Calculated properties

## hcp Ni (P6_3/mmc), (0001) face, 4.0 Å film
MACE-MPA-0 (machine-learned potential) results
surface energy: 1.83 J/m²
experiment: Ni (Fm-3m): mean surface energy 2.28 J/m² (solid-vapor surface)

## eta-AuSn4 (Ccce), (001) face, 9.8 Å film
PBE results
surface energy: 0.42 J/m²